Simulation summary

amorphous InGaZnO4, In atom (bonded to 5 O; 3.41 Å from the defect) at interstitial H (charge -1; as a hydroxyl; nearest metals Ga at 2.5 Å, In at 2.6 Å, Zn at 2.8 Å, Zn at 2.9 Å and In at 3.1 Å)
functional: DFT-r2SCAN
remark: not checked against measurements; a learned potential made the glass; it may ionize in a larger cell; metals trap two of the electrons, and in HSE06 such forms are almost never as stable as charge +1; without the cell's charged background, about 0.2 eV higher per unit of positive charge; with the core hole its sign may differ
initial-state In 1s binding-energy shift (relative to its element's mean in the defect-free film): 0.07 eV
initial-state In 1s binding-energy shift (relative to the same atom without the defect): 0.03 eV